First-principles data

Within r²SCAN+rVV10 with HSE06 band edges, P-3m1 Ho2O2Se(0001) on P63/mmc WSe2(0001) (remark: 4f levels left out) is found to have a valence band step from WSe₂ to Ho₂O₂Se of 0.402 eV and a conduction band step from WSe₂ to Ho₂O₂Se of 1.95 eV.